Simulation summary

Within LDA, Pb2CdSeSTe (Cm) is found to have an energy relative to the composition-weighted average of Pb2CdSe2Te and Pb2CdS2Te in their P3m1 forms of 3.500 meV per atom.